Simulation summary

When double perovskite Ca2MnReO6 is calculated with PBE, the cell volume per atom is 11.8 Å3/atom.
When LiSi2BO6 in #5 is calculated with HSE06, the computed minimum direct band gap is 7.29 eV.
We ran PBE on Li5La2Ni2N4 in I4/mmm and found that its cell volume per atom is 15.2 Å3/atom.
When NpRh2As2 in P4/nmm is calculated with PBE, the magnetic moment per atom is 0.00 μB/atom.
When Tl3NbS4 in #215 is calculated with HSEsol, the ΔE_f is -0.62 eV per atom.
When antiperovskite Sc3InC is calculated with PBE, the ΔE_f is -0.68 eV per atom.
When Pb2GaCl7 in #11 is calculated with HSE06, the computed minimum direct band gap is 4.89 eV.
When MgHfO3 in #148 is calculated with r²SCANh, the computed minimum direct band gap is 6.56 eV, the ρ is 7.30 g cm⁻³ and the energy above the convex hull of competing phases is 61 meV/atom.